Calculated properties

gallium nitride, pair made of Li substituting for Ga and a N-site vacancy, charge 0, spin 1/2, about Cs symmetry, nucleus: Li with 3 N at 1.95 to 1.96 Å, part of the defect, 3.51 Å from the atom with the most spin
functional: DD-PBE0 on HSE06 geometries
remark: this charge is never the stable one
isotropic hyperfine constant a(⁷Li): -1.10 MHz
anisotropic ⁷Li hyperfine constant b (A∥ = a + 2b): 1.16 MHz
quadrupole coupling constant χ(⁷Li): -0.42 MHz
net unpaired spin inside the atomic Voronoi polyhedron: 0.056 electrons

aluminum nitride, pair made of Li substituting for Al and Mg substituting for Al, charge -1, spin 1, about Cs symmetry, nucleus: Li with 4 N at 1.92 to 2.23 Å, part of the defect, 2.15 Å from the atom with the most spin
functional: PBEsol on HSE06 geometries
isotropic hyperfine constant a(⁷Li): -6.72 MHz
anisotropic ⁷Li hyperfine constant b (A∥ = a + 2b): -1.14 MHz
quadrupole coupling constant χ(⁷Li): 0.30 MHz
net unpaired spin inside the atomic Voronoi polyhedron: 0.059 electrons

β-gallium oxide (C2/m), pair made of Ca substituting for Ga and Li substituting for Ga, charge -2, spin 1/2, on the Ga site with 4 O at a mean 1.84 Å and the Ga site with 6 O at a mean 2.00 Å, about C1 symmetry, nucleus: Li with 4 O at 1.84 to 1.95 Å, part of the defect, 1.95 Å from the atom with the most spin
functional: HSE06 hybrid DFT
isotropic hyperfine constant a(⁷Li): -1.99 MHz
anisotropic ⁷Li hyperfine constant b (A∥ = a + 2b): 3.36 MHz
quadrupole coupling constant χ(⁷Li): -0.18 MHz
net unpaired spin inside the atomic Voronoi polyhedron: 0.001 electrons

IGZO (P2/m), pair made of Li substituting for Zn and a Zn-on-Ga antisite defect, Ga and Zn ordered in rows, charge +1, spin 3/2, about C1 symmetry, nucleus: Li with 5 O at 1.91 to 2.31 Å, part of the defect, 1.97 Å from the atom with the most spin
functional: PBEsol on HSE06 geometries
isotropic hyperfine constant a(⁷Li): -1.35 MHz
anisotropic ⁷Li hyperfine constant b (A∥ = a + 2b): 0.59 MHz
quadrupole coupling constant χ(⁷Li): 0.08 MHz
net unpaired spin inside the atomic Voronoi polyhedron: -0.005 electrons